First-principles data

MgYLuO4 (I4mm) was studied in GGA-PBEsol (remark: without LO-TO splitting), where its top zone-centre optical mode equals 888 cm^-1.